{"compound": "AuMoTi2(110)", "space_group": "P4/mmm, no. 123", "system": "film 11.3 angstroms in thickness", "method": "BLYP", "work function [eV]": 3.97}
{"compound": "Ba2AgSbO6", "space_group": "I4/m", "system": "(100) surface, 11.2 Å film", "method": "DFT (r2SCAN)", "ionization energy [eV]": 5.80}
{"compound": "SnTi4C2P", "space_group": "P-6m2, no. 187", "method": "r2SCAN+D3(BJ)-ATM", "formation energy [eV per atom]": -1.04}
{"compound": "BiNbZr3", "system": "(001) surface slab, ~11 Å thick, indexed on the ordered crystal's axes", "method": "DFT-PBEsol", "work function [eV]": 4.17}
{"compound": "Y10In3Sn3", "space_group": "P-62m", "system": "neutral In vacancy, 32-atom cell", "method": "r2SCAN+rVV10", "density of states within about 0.4 eV of the Fermi level [states/eV per atom]": 0.725}
{"compound": "Pd4Si(101)", "space_group": "P4/nbm, no. 125", "system": "film 9.1 angstroms in thickness", "method": "HISS", "calculated band gap [eV]": 0.00}
{"compound": "bismuth oxyselenide", "space_group": "I4/mmm, no. 139", "system": "Ru substituting for Bi, on 1 of 18 sublattice sites", "method": "TM", "remark": "doubtful: the run may have ended in a false, metastable or unconverged electronic or spin state", "net spin moment of the cell [μB]": 1, "largest spin moment on one atom [μB]": 0.860}
{"compound": "Zn2PdAgTi8", "space_group": "I4/mmm, no. 139", "method": "SCAN+rVV10", "volume [Å³ per atom]": 16.1}
{"compound": "Hg2CdTe3", "space_group": "Cmc21, no. 36", "method": "DFT (LDA)", "volume [Å³ per atom]": 34.1}
{"compound": "Ga6PAs5", "space_group": "Cm", "system": "(010) surface, 17.9 Å film", "method": "DFT-PBEsol", "electron affinity [eV]": 4.14}
{"compound": "AlScCu2S2Se2", "space_group": "C2, no. 5", "method": "hybrid DFT (HSE06)", "calculated band gap [eV]": 2.52}
{"compound": "NiTi2(101)", "space_group": "I4/mcm, no. 140", "system": "film 13.2 angstroms in thickness", "method": "DFT (r2SCAN)", "mean distance to the nearest neighbour [Å]": 2.478, "distance between the film's outermost nuclei [Å]": 11.86, "shortest distance between two atoms [Å]": 2.390}